r2SCAN gives wurtzite GaN with Zn on 12.5% of the cation sites and Ge on 12.5% of the cation sites (stress-free, one quasi-random Ga36Zn6Ge6N48 cell, single domain) (remark: not checked against measurements) an elastic tensor component C11 of 344 GPa, an elastic tensor component C12 of 128 GPa, an elastic tensor component C13 of 93 GPa, an elastic tensor component C33 of 377 GPa and an elastic tensor component C44 of 92 GPa. B2GP-PLYP-D3(BJ)//ωB97X-D3(BJ) gives the gas-phase DEA pathway of SbH2(NiPr2) with SbH2⁻ as the ionic fragment and NiPr2 as the neutral fragment (remark: not checked against measurements) a thermochemical threshold at 0 K of 0.76 eV. rev-vdW-DF2 predicts that the reaction TiCpCl3* → TiCpCl2* + Cl* on Al-terminated γ-TiAl(110) precovered with 6.6 H per nm² (supercell area of 1.37 nm²) (remark: counts from the reactant's rearranged layer; the top may be too high, as its layer is in a higher form than the reactant's) has a Ti–Cl distance in the transition state, breaking bond of 3.42 Å, an absolute value of the transition-state imaginary frequency, frozen slab of 35 cm⁻¹, a net charge on the adsorbate at the saddle point (Bader partitioning) of -1.50 e and a change in forward activation energy on including zero-point energy of -0.01 eV. HSE06 gives the Fe–In complex (Fe_Ga–In_Ga) in monoclinic gallium sesquioxide (charge 0, spin 5/2, on the Ga site with 6 O at a mean 2.00 Å and the Ga site with 6 O at a mean 2.00 Å, about C1 symmetry, nucleus: In with 6 O at 2.08 to 2.19 Å, part of the defect, 3.1 Å from the atom with the most spin) a NQCC of ¹¹⁵In of 104 MHz, a quadrupolar asymmetry parameter η_Q of 0.26, a Voronoi spin population of the atom of 0.002 electrons, an atomic s spin population ρ_s (PAW sphere) of 0.001 electrons, a net p-electron spin within the atom's projector augmented-wave sphere of 0.001 electrons and a d-projected spin magnetization within the atom's PAW sphere of 0.001 electrons. r2SCAN on HSE06 geometries predicts that the O–Ti complex (O_C–Ti_Si) in 4H-carborundum (4H polytype, charge +1, spin 1/2, on the hexagonal site of C and the quasi-cubic site of Si, about Cs symmetry, nucleus: C with 3 Si at 1.83 to 1.85 Å and 1 Ti at 2.00 Å, 2.0 Å from the atom with the most spin, mean of 2 alike) has a Voronoi spin population of the atom of -0.006 electrons. r2SCAN+rVV10//rev-vdW-DF2 gives the reaction Si3H8* → SiH3SiH2SiH2* + H* on Si-terminated tetragonal WSi2(112) precovered with 14.5 F per nm² (1.24 nm² cell) (remark: the same calculation in rev-vdW-DF2 missed its lab check on clean surfaces' barriers; the layer has a lower arrangement that the search missed; the surface itself rearranges; counts from the reactant's rearranged layer; the top may be too high, as its layer is in a higher form than the reactant's; may include a further rebuilding of the surface) a transition-state energy relative to the gas-phase reactant of 1.23 eV. rev-vdW-DF2//r2SCAN+rVV10 gives the reaction O-H* + SiH3(NiPr2) → O-SiH2(NiPr2)* + H2 (first ligand exchange) on OH-functionalized amorphous SiO2 (4.1 groups/nm²) (cell area 1.45 nm²) (remark: r2SCAN+rVV10 missed its lab check on barriers; one patch of a glass that a learned potential made) a transition-state energy above the adsorbed reactants of 1.53 eV. PBEsol ΔSCF on r2SCAN+rVV10 geometries gives an N atom (in C10H31N5Ta, which has no bond to the surface; bonded to H, 2 C and Ta; donating an H bond to O) of reacted Ta(NMe2)5 (turned into C10H31N5Ta (with H from the slab, with no bond to the surface)) on OH/NH-terminated β-Si3N4(0001) with 6.0 OH nm⁻² and 6.0 NH nm⁻² (areal coverage of 0.67 per square nanometer) (remark: its lab check passed, but had no case like this; the surface is metastable, as it has a lower form; other products may be lower) a N 1s core ionization energy (relative to the vacuum level of the surface with no adsorbate, calibrated using one experimental peak) of 405.19 eV and a nitrogen 1s core-electron binding energy shift (ΔCEBE) from the same level in the substrate of 2.27 eV. r2SCAN predicts that an O atom (of a hydroxyl; neighbours Ga at 1.89 Å (which has 3 O), In at 2.22 Å (6 O); H at 0.983 Å; 0.98 Å from the defect) at an O vacancy holding two H (charge +2; as one H on metal and a hydroxyl; the missing O was bonded to 3 Ga; nearest metals Ga at 1.5 Å, Zn at 2.9 Å, Ga at 3.0 Å, Ga at 3.0 Å and Ga at 3.0 Å) in amorphous 1:4:1 indium-gallium-zinc oxide (remark: not checked against measurements; a learned potential made the glass; includes a lasting rearrangement of the glass; without the cell's charged background, about 0.2 eV higher per unit of positive charge; with the core hole its sign may differ) has an initial-state O 1s core-level binding energy shift relative to the O average in the defect-free film of 0.41 eV and an O 1s binding energy shift without final-state effects, relative to the same atom in the absence of the defect of 0.28 eV. HISS predicts that a Cl-on-As substitution in ZB gallium monoarsenide (spin-polarized, total moment 1 μB at charge state +1 and 0 μB at charge state 0) (remark: one charge is never the lowest (negative U)) has a configuration-coordinate difference ΔQ between the q = +1 and q = 0 equilibrium geometries of 13.38 amu^½ Å and a largest atomic displacement between the +1 and 0 charge states of 0.92 Å. HSE06 predicts that an As vacancy near the interface of Al2O3 on As-terminated GaAs(001) (9.4 Å into the GaAs from interface 1, the upper As-terminated (001) face of GaAs against Al2O3, at a site bonded to 4 Ga) (remark: one site in one model; shallow levels aren't counted; the defect moves or rebonds away from this site) has a q(E_F = E_VBM), GaAs of 1 e and a stable charge state for the Fermi level at the GaAs conduction band minimum of -3 e. rev-vdW-DF2 predicts that a 3-atom Ru cluster on bare monoclinic WO3(001) (lowest form found, unreacted with the surface) (remark: the same calculation in r2SCAN+rVV10 missed its lab check; an atom lies within the surface; may include a change of the surface itself) has an E_detach (one atom to an isolated adatom) of 0.75 eV. HSE06 on r2SCAN geometries predicts that rutile GeO2 (P42/mnm) containing 2.2×10²¹ cm⁻³ substitutional H on O sites (3.12% site fraction) (periodic dopants in charge state q = 0, undoped lattice parameters from r2SCAN, w/o SOC) (remark: not checked against measurements; dopant states pin the Fermi level, so the carrier count is an estimate) has a VBM energy of the doped crystal relative to the pristine VBM, after alignment at the host cores of -0.101 eV, a fraction of spectral weight preserved at the valence band edge of 94 %, a projection of the VBM state onto H of 0.0 %, an E_C(doped) − E_C(undoped) with the host cores aligned of 0.230 eV, an unfolded weight at the conduction band edge E_c of 93 % and a CBM weight on H of 2.1 %. r2SCAN with HSE06 band edges predicts that a La-on-Zn substitution in zincblende zinc monosulfide (space group No. 216) (using elemental reference phases for the atomic chemical potentials) (remark: not converged with the cell's size; not checked against measurements) has a formation energy for E_F in the middle of the band gap of -1.51 eV and a stable charge state q at midgap E_F of 1 e. PBEsol (partly with r2SCAN force constants) + T-matrix and Boltzmann transport predicts that Li on Ga's site in wurtzite GaN (space group P63mc) (neutral, 2 unpaired electrons, averaged over directions) (remark: the same calculation in r2SCAN missed its lab check; leaves out scattering by the defect's spin or reorientation; the change in the bonds probably reaches beyond the atoms calculated; from a small supercell, whose images affect the defect strongly; sensitive to a small gap between the defect's levels) has a defect density required to reduce the lattice thermal conductivity by 10% at 300 K of 4.3e+18 cm⁻³ and a defect density required to reduce the lattice thermal conductivity by 50% at 300 K of 6.2e+19 cm⁻³. rev-vdW-DF2 predicts that the reaction SiH4* → SiH3* + H* on Co/Si-terminated CoSi(100) precovered with 1.9 (Cp) per nm² (1.56 nm² cell) has a Si–H distance in the transition state, breaking bond of 2.28 Å, an absolute value of the transition-state imaginary frequency, frozen slab of 406 cm⁻¹, a net charge on the adsorbate at the saddle point (Bader partitioning) of -0.14 e and a change in forward activation energy on including zero-point energy of -0.07 eV. DD-PBE0 on HSE06 geometries gives the Ca–N complex (Ca_Hf–N_O) in monoclinic hafnium(IV) oxide (space group No. 14) (charge 0, spin 1/2, on the O site with 3 Hf at a mean 2.08 Å, about C1 symmetry, nucleus: Ca with 6 O at 2.18 to 2.38 Å and 1 N at 2.43 Å, part of the defect, 2.43 Å from the atom with the most spin) (remark: the isotropic part lacks core polarization) an A_iso(⁴³Ca) of -0.56 MHz and an anisotropic ⁴³Ca hyperfine constant b (A∥ = a + 2b) of -1.69 MHz. LC-ωPBE-D3(BJ)/SMD//B3LYP-D4 gives H3PO4-induced splitting of GaCl2(H2O)-SbH2 (GaSb model cluster) at its Ga–Sb bond under aqueous conditions (with 3 extra explicit water molecules and 1 M etchant, route where the new group first attaches to the metal) (remark: this method missed its lab check; the change with temperature is unreliable; the metal has fewer neighbors than in many solids, so may react far more easily than its film; the metal may hold too few waters; ωB97M-V's barriers on metals are below measured ones) a log10 of the reaction rate per bond in 1/s from the Eyring equation at 80 °C with 1 M etchant of 2.2 and a log10 of the reaction rate per bond in 1/s from the Eyring equation at 160 °C with 1 M etchant of 3.2. r2SCAN+rVV10 predicts that a surface As atom (bonded to 3 In, and to W of the adsorbate; 0.4 Å below the adsorbate-free surface's top heavy atom) beside the adsorbed product of the step WF6 → WF5* + F* on bare InAs(110) (coverage 0.64 per nm²) (remark: the product may have lower forms) has a minimum As–In bond length of 2.69 Å, a max. As-In bond distance of 2.82 Å and a bond length between surface As and adsorbate W of 2.49 Å. r2SCAN gives an excess Ru atom in non-crystalline Sc2O3 (net charge 0, mean of per-cell minimum-energy sites) (remark: a learned potential made the glass) an atoms-in-molecules (AIM) charge on Ru of 0.27 e and a total magnetization of 0.0 μB. r2SCAN gives an In atom (bonded to 5 O; 3.42 Å from the defect) at an O vacancy (charge 0; the missing O was bonded to 4 In; nearest metals In at 1.7 Å, In at 2.0 Å, In at 2.3 Å, In at 2.7 Å and In at 3.4 Å) in In2O3 (amorphous) (remark: not checked against measurements; a learned potential made the glass; with the core hole its sign may differ) an initial-state In 1s core-level binding energy shift relative to the In average in the defect-free film of 0.37 eV and an In 1s binding energy shift without final-state effects, relative to the same atom in the absence of the defect of 0.10 eV. PBEsol predicts that atomic Cl_ads on the (111) face of cobalt metal (Co) (space group No. 225) (surface: vicinal (332) (unreconstructed), step: B (close-packed, triangular microfacet), terrace width: 11.3 Å, coverage: 1 Cl/7.3 Å of step, site: mid-terrace hcp hollow, coordination: 3 Co_terrace) has an atomic magnetic moment of chlorine of 0.1 μB. rev-vdW-DF2 predicts that the band of the bend of CH bonded to two C and Ir (the 6th highest in wavenumber of 6 such; 3 modes per cell) at the reacting site after the step RuCp2 → Ru(C5H5)* + C5H5* on Ir(111) with 0.25 ML of O in fcc hollows, (2×2) (1.0 nm² surface cell) (remark: not checked against measurements; the product may have lower forms) has an absolute IR intensity A per cell (E-field perpendicular to the surface) of 7.0 km/mol. RPBE//rev-vdW-DF2 gives the decomposition of adsorbed SiFN(CH3)2 to adsorbed SiN(CH3)2 and adsorbed F on silicon-terminated HfSi(210) (indexed with b < c < a) (remark: not checked against measurements) a surface reaction energy ΔE, each adsorbate in its own cell of -0.12 eV.